| Crystal | Symmetry | Method | Result |
|---|---|---|---|
| uranium ruthenium antimonide (URuSb₂) | #129 | MS0 | D(E) averaged from about 0.2 eV below to about 0.2 eV above EF 0.897 states/eV per atom; spin polarization near EF 39.94 %; highest spin moment of any atom 1.768 Bohr magnetons |
| calcium lanthanum ruthenium germanide (CaLaRu₄Ge₄) | #123 | WC | D(E) averaged from about 0.2 eV below to about 0.2 eV above EF 0.512 states/eV per atom |
| ScAu6Bi | P4/mmm | GGA-PBEsol | D(E) averaged from about 0.2 eV below to about 0.2 eV above EF 0.472 states/eV per atom |
| FeCo4Pt | F-43m | GGA-PBEsol | D(E) averaged from about 0.2 eV below to about 0.2 eV above EF 1.315 states/eV per atom; spin polarization near EF -79.27 %; G_VRH 82.93 GPa; aggregate Young's modulus Y (VRH) 221.9 GPa; c11 325.5 GPa; c12 180.2 GPa |